Computed values

Q: What does optB88-vdW//r²SCAN+rVV10 give for the reaction Hacac → acac* + H* (by O-H scission; Hacac = acetylacetone (enol)) on clean (0001) facet of Ru (surface cell area 1.01 nm²) (remark: not checked against measurements)?
A: The annealed-surface reaction energy, separated reactants to adsorbed products is -1.94 eV.

Q: What does PBEsol on r²SCAN+rVV10 geometries give for La substituting for Hf paired with an O vacancy at the 180° domain wall on (010) in polar orthorhombic (Pca2₁) HfO₂ (same sign of tetragonal distortion in both domains, no polar-layer offset, defect of charge +1 at fractional coordinates (0, 0, 0) and (0.25, -0.25, -0.25) of the paraelectric parent, 3-coordinated oxygen site, wall area 53 Å² per defect) (remark: not checked against measurements; the defect's form is only metastable; uncorrected for its images' field, which can attract the wall; the defect changes its form as the wall passes)?
A: The abs(ΔE) between the two domains is 0.408 eV.